* low-density a-InGaZnO$_{4}$ (ρ = 5.53 g/cm³), O atom (neighbours Zn at 1.98 Å (which has 4 O), In at 2.06 Å (5 O), In at 2.07 Å (5 O), In at 2.48 Å (6 O); 2.63 Å from the defect) at an O vacancy holding one H (charge +1; as H on metal; the missing O was bonded to 3 In and 1 Ga; nearest metals Ga at 1.9 Å, In at 2.2 Å, In at 2.4 Å, In at 2.6 Å and Zn at 3.3 Å): LAK on r2SCAN geometries (remark: such values missed their lab check; a learned potential made the glass; includes a lasting rearrangement of the glass) quadrupole coupling C_Q of ¹⁷O 2.99 MHz, field-gradient asymmetry η 0.40